Calculated properties

compound; symmetry; system; functional; remark; result
CoAg; No. 166; AFM, alternating (10-11) planes; DFT (PBEsol); -; "mass density 10.14 g/cc; average nearest-neighbour interatomic distance 2.627 Å"
spinel Sn3N4; Fd-3m; -; DFT-LDA; doubtful; reciprocal of the direction-averaged inverse hole effective mass 0.826 m₀
InCu2GaO4; No. 164; -; MACE-MPA-0 (machine-learned potential); -; heat of formation -1.33 eV atom⁻¹
Ba3SrSi8; No. 65; biaxial ε∥ = -1.6%, (001) plane; DFT (PBEsol); -; "a-axis lattice constant 8.195 Å; cell parameter along the b axis 9.657 Å; lattice parameter c 7.186 Å; mass density 4.230 g/cc; average nearest-neighbour interatomic distance 2.707 Å; shortest bond length from Sr to its first coordination sphere 3.373 Å"
Li2Ni3Ga; R-3m; -; PET-OMat-S (machine-learned potential); -; heat of formation -0.21 eV atom⁻¹
Ta2NbPO10; Amm2; -; r2SCAN+D3(BJ); doubtful: it includes the strain energy of another functional's geometry; heat of formation -2.65 eV atom⁻¹
ZrS2; No. 29; -0.75% strain applied along the [100] axis; DFT (PBEsol); -; cell volume per atom 19.4 Å3/atom
InAl3O6; No. 146; same cell size and shape as InGa3O6; DFT-LDA; -; calculated direct gap Eg,dir 3.005 eV